Calculated properties

When YZrB4 (P6/mmm) is calculated with HSE12 (remark: without LO-TO splitting), the highest phonon wavenumber at q = 0 (without LO–TO splitting) is 775 cm⁻¹.
We ran HSE06 on Ca2NiPtN (P4/mmm) (remark: without LO-TO splitting) and found that its highest phonon wavenumber at q = 0 (without LO–TO splitting) is 867 cm⁻¹.
When Na3HF2 (Immm) is calculated with PBEsol (remark: without LO-TO splitting), the highest phonon wavenumber at q = 0 (without LO–TO splitting) is 797 cm⁻¹.
We ran PBEsol on SrCu (R-3m) (remark: without LO-TO splitting) and found that its highest phonon wavenumber at q = 0 (without LO–TO splitting) is 188 cm⁻¹.